With HSE06 hybrid DFT, we obtain for a neutral titanium antisite on the platinum site (TiPt) (next to 2 Pt, 8 Si and 4 W) in tetragonal TiWPt<sub>2</sub>Si<sub>4</sub> [P4/mmm, tetragonal] (32-atom host supercell) an electronic DOS in a window of about ±0.4 eV centered on the Fermi energy of 0.397 states/eV per atom.